HISS predicts that Al₂SiO₅/GaN(0001) interface with a nearby oxygen vacancy (1.1 Å into a-Al₂SiO₅, interface 2 = N-face (0001̄) GaN in contact with Al₂SiO₅, site bonded to 2 Al + 1 Si) (remark: one site in one model; a metastable level in HSE06; a lower structure may be missing; the same calculation in HSE06 missed its lab check) has a transition level above valence band of GaN (+2/+1) of 3.50 eV. HSE06-D3(BJ)//r2SCAN+rVV10 gives the reaction N-H* + Ti(NMe2)4 → N-Ti(NMe2)3* + HNMe2 (first ligand exchange) on GaN(101̄0) with every surface Ga capped by one NH₂ and every surface N by one H (simulation cell of area 0.99 nm²) a theoretical gap of the thin slab with its surface states (before the step) of 3.57 eV, a highest occupied level of the slab (before the step, relative to vacuum) of -5.75 eV, a lowest unoccupied level of the slab (before the step, relative to vacuum) of -2.18 eV, a theoretical gap of the thin slab with its surface states (at the transition state) of 3.16 eV, a theoretical gap of the thin slab with its surface states (after the step, with any gaseous product gone) of 3.15 eV and a highest occupied level of the slab (after the step, with any gaseous product gone, relative to vacuum) of -5.12 eV. r2SCAN+rVV10 predicts that layered hexagonal (held flat) GaN with Li on 12.5% of the cation sites and Ti on 25% of the cation sites (stress-free, one quasi-random Ga30Ti12Li6N48 cell) has an effective coordination number of N of 4.1 and a mean bond length of N of 1.981 Å. r2SCAN+rVV10+SOC gives CO at the Se site of a free-standing CdI2-type (1T) PtSe₂ monolayer (remark: such values missed their lab check) a transition level above valence band (+1/0) of -0.13 eV, a transition level below conduction band (+1/0) of 1.52 eV, a transition level relative to the vacuum level (+1/0) of -5.88 eV, a transition level above valence band (0/-1) of 0.99 eV, a transition level below conduction band (0/-1) of 0.41 eV and a transition level relative to the vacuum level (0/-1) of -4.76 eV. r2SCAN on r2SCAN+rVV10 geometries gives a surface Co atom (bonded to 7 Si, and to Cl of the adsorbate; 0.5 Å below the adsorbate-free surface's top heavy atom; one of 2 alike) beside intact adsorbed SnCl4 on bare CoSi2(111), ending in a Si-Co-Si trilayer (coverage 0.91 per nm²) (remark: partly dissociated, with a bond stretched by over 18%; at best metastable, as a reacted form is lower) a Bader charge of Co (ground state) of -0.81 e and a Bader charge of Co (with the core hole, counting its charge) of -0.56 e. HSE06-D3(BJ)//r2SCAN+rVV10 gives the etch step SF4(g) → F (on 1 Zr) + SF3 (on 1 O and 2 Zr) (SF4 breaking its S-F bond) on clean monoclinic ZrO₂(1̄11) surface (in-plane cell area of 1.33 nm²) (remark: not checked against measurements) an adsorption energy before reaction (negative if bound) of -0.78 eV and a reaction energy (from the separated reactants to the product) of -3.00 eV. optB88-vdW on rev-vdW-DF2 geometries gives an ordered monolayer of the carboxylic acid C12H22O2 (R-COOH → RCOO* + H*, R = undec-10-enyl, H* on a surface anion) on clean rutile SnO₂(110) (2.33 × 10¹⁴ molecules/cm², 1 per cell) (remark: not checked against measurements; sensitive to the slab's thickness) a reaction energy per molecule (from the uncoated surface and the gas, negative if favourable) of -3.70 eV. r2SCAN on HSE06 geometries gives a selenium-on-oxygen substitution in monoclinic hafnia (charge -1, spin 1/2, on the O site with 3 Hf at a mean 2.08 Å, about C1 symmetry, nucleus: Se with 4 Hf at 2.45 to 2.96 Å and 3 O at 2.66 to 2.78 Å, part of the defect, 2.47 Å from the atom with the most spin) a net spin on the atom (in its Voronoi cell) of 0.011 electrons. HSE06 (partly with r2SCAN force constants) + T-matrix predicts that silver at a substitutional site in cubic diamond (carbon) (neutral defect with 3 unpaired electrons) (remark: not checked against measurements; leaves out scattering by the defect's spin or reorientation; from a small supercell, whose images affect the defect strongly) has a lowest resonant phonon-scattering frequency (sharp or broad, from the scattering phase shifts) of 5.3 THz. r2SCAN+rVV10 predicts that one S atom on free-standing graphene with a four-atom hole (one C and its three neighbours) (at the saddle point for passage through the sheet) (remark: bonds of the sheet break open) has a net spin moment of 0.00 μB. ωB97M-V//r2SCAN+rVV10 predicts that the reaction Mg* + 2 Cl* + SMe2(g) → Mg vacancy + MgCl2(SMe2)(g) at a top Mg atom (originally bonded to 5 Cl) on MgCl₂(101̄4) facet (cell area 1.56 nm²) (remark: not checked against measurements) has an overall reaction energy per atom removed of 2.42 eV. LAK with a full core hole on r2SCAN geometries predicts that an O atom (neighbours Ga at 1.83 Å (which has 4 O), Zn at 1.97 Å (3 O), In at 2.13 Å (4 O); 2.75 Å from the defect) at an O vacancy (charge 0; the missing O was bonded to 2 In and 1 Zn; nearest metals In at 1.7 Å, In at 1.9 Å, Zn at 2.0 Å, Zn at 2.9 Å and Ga at 3.6 Å) in amorphous multicomponent oxide with In, Ga and Zn cations in a mole ratio of 2:1:2 (remark: such values missed their lab check; a learned potential made the glass) has a shift of the onset of the O K-edge absorption (relative to the same atom without the defect) of -0.24 eV and a shift of the centroid of the O K-edge absorption (relative to the same atom without the defect) of -0.13 eV. DFT-r2SCAN gives Sr on Al's site in Ga7AlAs8 (F-43m) (an ordered alloy) a Bader charge of the Sr atom (defect charge 0) of 1.39 e and a Bader charge of the Sr atom (defect charge -1) of 1.40 e. optB88-vdW//rev-vdW-DF2 predicts that the reaction Ru(EtCp)(dmpd)(g) + 10 O3(g) → Ru(s) + 14 CO2(g) + 8 H2(g) + 2 H2O(g) (dmpd: 2,4-dimethylpentadienyl) (remark: this method missed its lab check, putting depositions too far uphill) has an electronic reaction energy of -73.07 eV, a reaction free energy with each gas at 1 bar (200 °C) of -82.05 eV, a reaction free energy with each gas at 1 bar (300 °C) of -83.71 eV and a reaction free energy with each gas at 1 bar (400 °C) of -85.37 eV. LDA + Kubo-Greenwood on PBEsol geometries gives amorphous Ru₅₀W₅₀ (a-Ru₅₀W₅₀) (simulated melt quench, clamped nuclei) (remark: the same calculation in r2SCAN missed its lab check on glasses; a learned potential made the glass) a residual resistivity of 113 μΩ cm. r2SCAN on r2SCAN+rVV10 geometries predicts that a Cl atom (in Cl4HMo; bonded to Mo; 5.1 Å above the adsorbate-free surface's top heavy atom) of reacted MoOCl4 (split into Cl4Mo (on H) and O (on Si)) on hydrogen-passivated Si(100)-2×1 surface with a single H on every dimer atom (surface coverage 0.85 nm⁻²) (remark: other products may be lower) has a Bader charge of Cl (ground state) of -0.47 e. ωB97M-V/SMD//B3LYP-D4 predicts that V–O bond cleavage in VO(OH)₂-OVO(OH)₂ (a cluster model of V₂O₅) by OH⁻ in aqueous solution (3 extra explicit H2O, [etchant] = 1 M, hydrolysis pathway) (remark: this method missed its lab check; includes the metal's uptake of water; the metal may hold too few waters; forms with a further bridge, which can be much lower, were left out) has a Gibbs energy of the product complex relative to the separated reactants (25 °C) of -43.5 kJ/mol. rev-vdW-DF2//r2SCAN+rVV10 predicts that the ligand transfer F* + AlCl(CH3)2 → Cl* + AlF(CH3)2, which hands Cl to a top Ga atom (originally bonded to 5 F; already with 2 Cl in place of as many F) on 5-fold site on the GaF₃(011̄2) surface (cell area 2.01 nm²) (remark: not checked against measurements; other bonds change too; the ligand ends on another atom) has a reaction energy (from the separated reactants to the separated products) of -0.54 eV. PW6B95-D3(BJ)//ωB97X-D3(BJ) gives the reactant complex of the gas-phase abstraction Rh(MeCp)(chd) + Cl → Rh(cyclo[C(CH2)CHCHCHCH])(chd) + HCl (doublet; chd: 1,3-cyclohexadiene) (remark: not checked against measurements) an enthalpy at 298 K relative to the separated reactants of -192.4 kJ/mol. r2SCAN-D4//ωB97X-D3(BJ) predicts that the reactant complex of the gas-phase oxidative addition Rh(MeCp) + SiHCl3 → RhH(SiCl3)(MeCp) (triplet) (remark: not checked against measurements) has an enthalpy at 298 K relative to the separated reactants of -98.2 kJ/mol. DFT-HSE06 gives a vacancy of O in rutile GeO2 (P42/mnm) (net spin 1 μB at charge +1 and 0 μB at charge 0) (remark: one charge is never the lowest (negative U); such barriers missed their lab check, and real ones can be far lower) a Marcus capture barrier (electron capture at charge +1) of 0.00 eV, a classical capture barrier from the configuration-coordinate curves (hole capture at charge 0) of 0.23 eV and a Marcus capture barrier (hole capture at charge 0) of 0.29 eV. DFT-r2SCAN predicts that interstitial phosphorus diffusion in orthorhombic iridium monosilicide (Pnma) (in its equilibrium configuration P kicks out a host Si and occupies its site, at the rate-limiting transition state for 3D diffusion, P coordinated by 4 Si and 6 Ir, host Si displaced off-lattice) (remark: rough, from a coarse k-mesh) has a relaxation volume of 14.7 Å³. LC-ωPBE-D3(BJ)/SMD//B3LYP-D4 predicts that the aqueous cleavage of the Si-O bond of Si(CH3)2-O in the ring Si(CH3)2O(SiH2O)3 (a cluster model of a low-k organosilicate) by HF2⁻ (3 further explicit waters, etchant at 1 mol/L, associative path) (remark: this method missed its lab check) has a Gibbs energy barrier at 25 °C (largest rise from the reactants or any minimum reached first) of 79.2 kJ/mol and a log10 of the Eyring rate per bond in s⁻¹ (25 °C, 1 mol/L of etchant) of -1.1. DFT-HSE06 gives near-interface N_O plus H in an a-Al₂O₃/a-InGa₃Zn₂O₈ stack (at a depth of 6.3 Å in amorphous InGa₃Zn₂O₈ from interface 1) (remark: one site in one model; the passivant doesn't stay bonded at the defect) a net spin moment (charge state +4) of 0.00 μB. HISS predicts that a regular Hf-O bond near the interface of HfO2/nitrided SiO2 on Si(001) (1.1 Å into the amorphous SiO2 from interface 2, the first interface of SiO2 with HfO2, total charge 0, reaction: Hf-O + HF → Hf-F + H-O) (remark: one path at one site in one model; a doubtful saddle; may include a change elsewhere in the stack; no saddle lies above both ends; not checked against measurements) has a forward barrier of 1.74 eV and a reverse barrier of 0.00 eV. DFT-PBEsol predicts that perovskite-phase SrZrO₃ with Mg occupying 1 of the Zr sites and La occupying 2 of the Sr sites in 8 formula units (stress-free P1 cell, most stable ordering found, pseudocubic frame with a ≤ b ≤ c, single-domain state at 0 K, strain held fixed) (remark: the same calculation in r2SCAN+rVV10 missed its lab check; the cell is polar, so this may be a frozen ferroelectric's response) has a mean static permittivity of 33.6, a static permittivity along a of 34.9, a static permittivity along b of 32.8 and a static permittivity along c of 33.1. r2SCAN molecular dynamics gives one impact of a neutral 15 eV Ar atom on amorphous SiO2 with 4.1 Si-CH3 per nm² (incident along the normal, aimed at a point 0.1 Å from the highest Si atom, on a line that passes 1.28 Å from H 1.7 Å above the top and 1.40 Å from C 0.8 Å above the top, slab at 0 K, depths below the host's highest atom, negative above it) (remark: one trajectory, not a mean; a learned potential made the glass) a depth of the projectile (at 1.3 fs) of -4.41 Å, a depth of the projectile (at 8.8 fs) of -3.78 Å, a depth of the projectile (at 16.3 fs) of -3.14 Å, a depth of the projectile (at 23.8 fs) of -2.53 Å, a depth of the projectile (at 32.8 fs) of -1.87 Å and a depth of the projectile (at 44.8 fs) of -1.23 Å. LAK ΔSCF on r2SCAN geometries predicts that a Mo atom (bonded to 1 Si at 2.47 Å and 12 Mo at 2.62 to 3.15 Å; bonded to the added Si; 2.3 Å into the electrode from the electrode's outer plane) at Si on Mo's site (0.4 Å into the electrode from the electrode's outer plane) in a stack of Mo(110)/m-HfO₂(010)/Mo(110) stack with 5.6 extra O atoms per nm² (remark: atoms' shifts narrowly missed their lab check; one small model of the interface; includes a wider rearrangement of the stack) has a core-level Mo 3d binding-energy shift (relative to the same atom without the defect) of -0.17 eV. ωB97X-D3(BJ) predicts that the gas-phase oxidative addition NbHCp2 + SiH2Cl2 → NbH(SiH2Cl)Cp2Cl (remark: an atom bridges the metal and another atom in the product) has a Si-Cl distance (broken bond, in the product) of 2.55 Å, a Si-Cl Mayer bond order (broken bond, in the product) of 0.31, a Nb-Si distance (new bond in the product) of 2.57 Å, a Nb-Si Mayer bond order (new bond in the product) of 0.79, a Nb-Cl distance (new bond in the product) of 2.53 Å and a Nb-Cl Mayer bond order (new bond in the product) of 0.76. DFT-r2SCAN gives an O atom (bonded to 3 In; 3.90 Å from the defect) at interstitial H (charge -1; as a hydroxyl; nearest metals Ga at 2.3 Å, In at 2.7 Å, In at 2.8 Å, In at 2.9 Å and In at 3.1 Å) in amorphous ternary oxide containing indium and gallium in a mole ratio of 3 to 1 (remark: not checked against measurements; a learned potential made the glass; metals trap two of the electrons, and in HSE06 such forms are almost never as stable as charge +1; includes a lasting rearrangement of the glass; without the cell's charged background, about 0.2 eV higher per unit of positive charge; with the core hole its sign may differ) an initial-state O 1s binding-energy shift (relative to its element's mean in the defect-free film) of -0.72 eV and an initial-state O 1s binding-energy shift (relative to the same atom without the defect) of -0.18 eV. r2SCAN+rVV10//rev-vdW-DF2 gives the reaction Rh(MeCp)(chd)* → Rh(MeCp)* + chd* on Rh(100) (chd: 1,3-cyclohexadiene) (remark: this method puts whole depositions too far uphill; an adsorbed state has a lower form, perhaps behind a barrier; a ligand is bound by another atom than usual; an adsorbate's ring lies on the surface, and has nearly left its metal) a reaction energy (each species adsorbed separately) of -3.21 eV. DD-PBE0 on HSE06 geometries predicts that a complex of an aluminum-on-hafnium substitution and an aluminum-on-zirconium substitution in ordered Hf₀.₅Zr₀.₅O₂ (Pc) (polar orthorhombic phase, Hf and Zr in alternate (001) planes, charge -1, spin 1/2, about C1 symmetry, nucleus: Al with 6 O at 1.90 to 2.16 Å, part of the defect, 4.28 Å from the atom with the most spin) (remark: this charge is never the stable one) has a quadrupole coupling eQVzz/h of ²⁷Al of 3.31 MHz and a net spin on the atom (in its Voronoi cell) of 0.000 electrons.